AgNbS<sub>3</sub> [No. 146], R3 order with 75% unlike pairs; r2SCAN; total-energy difference E − E(ordered R3c) -21.79 meV per atom
GaAlO<sub>3</sub> [No. 148], R-3 order with 62% unlike pairs; PET-OMAD-S (machine-learned potential); total-energy difference E − E(ordered R3c) 10.29 meV per atom
lithium tantalate [No. 146], R3 order with 71% unlike pairs; MACE-MPA-0 (machine-learned potential); total-energy difference E − E(ordered R3c) 69.79 meV per atom